NiCa6As2 [P-62m]; PET-OMat-S (machine-learned potential) (remark: without LO-TO splitting); highest-frequency Γ mode without LO–TO splitting: 233 1/cm
Ca6SeTe5 [C2/m]; MACE-MPA-0 (machine-learned potential) (remark: without LO-TO splitting); highest-frequency Γ mode without LO–TO splitting: 209 1/cm
Sr6N2OF3 [C2/m]; DFT-PBEsol (remark: without LO-TO splitting); highest-frequency Γ mode without LO–TO splitting: 383 1/cm
Pb5S3Se2 [I4/mmm]; DFT-PBEsol (remark: without LO-TO splitting); highest-frequency Γ mode without LO–TO splitting: 208 1/cm
CuPSe [Pnma]; DFT-PBEsol (remark: without LO-TO splitting); highest-frequency Γ mode without LO–TO splitting: 421 1/cm
InRh2Ba [R-3m]; DFT-PBEsol (remark: without LO-TO splitting); highest-frequency Γ mode without LO–TO splitting: 214 1/cm
Zr3C2N [P-3m1]; MACE-MPA-0 (machine-learned potential) (remark: without LO-TO splitting); highest-frequency Γ mode without LO–TO splitting: 591 1/cm
Nb4BSi [P4/mcc]; MACE-MPA-0 (machine-learned potential) (remark: without LO-TO splitting); highest-frequency Γ mode without LO–TO splitting: 498 1/cm